Computed values

Crystal	Symmetry	System	Functional	Remark	Result
ordered In0.25Al0.75As	I-42m	-	GGA-PBEsol	doubtful: two programs disagree under PBEsol	volume 24.0 Å³ per atom
Fe2PtPd	P4/mmm	-	PBEsol+DMFT	-	largest lasting moment of a d shell in the paramagnet 2.739 μB; largest instantaneous moment of a d shell 2.909 μB
AgIn2AsS2	I-4m2	-	HSE	-	calculated band gap 0.80 eV
MnCo2Sn	Fm-3m	(001)-plane biaxial strain: +3%	PET-OMat-S (machine-learned potential)	-	lowest optical phonon at the zone centre (negative if imaginary) 181.9 cm⁻¹